DFT results

formula & case & theory & result \\
\hline
gas-phase reaction Ga(OAc) → Ga + OAc & - & PBE0-D3(BJ) & Ga-O distance to the leaving ligand in the reactant 2.127 Å; total Wiberg-Mayer bond order to the leaving ligand 0.79; Bader charge on the leaving ligand in the reactant -0.75 e; electronic dissociation energy to unrelaxed fragments 461 kJ/mol \\
the gas-phase reaction GaF3(thf) → GaF3 + THF & thf: tetrahydrofuran & PBE0-D3(BJ) & Ga-O distance to the leaving ligand in the reactant 1.978 Å; total Wiberg-Mayer bond order to the leaving ligand 0.39; relaxed force constant of the bond that breaks 135 N/m; Bader charge on the leaving ligand in the reactant 0.12 e; electronic dissociation energy to unrelaxed fragments 169 kJ/mol \\
gas-phase reaction GaF3(OH2) → GaF3 + H2O & - & PBE0-D3(BJ) & Ga-O distance to the leaving ligand in the reactant 2.042 Å; total Wiberg-Mayer bond order to the leaving ligand 0.34; relaxed force constant of the bond that breaks 104 N/m; Bader charge on the leaving ligand in the reactant 0.10 e; electronic dissociation energy to unrelaxed fragments 122 kJ/mol \\
the gas-phase reaction GaH2(OEt) → GaH2 + OEt & - & PBE0-D3(BJ) & Ga-O distance to the leaving ligand in the reactant 1.776 Å; total Wiberg-Mayer bond order to the leaving ligand 0.90; relaxed force constant of the bond that breaks 369 N/m; Bader charge on the leaving ligand in the reactant -0.64 e; electronic dissociation energy to unrelaxed fragments 401 kJ/mol \\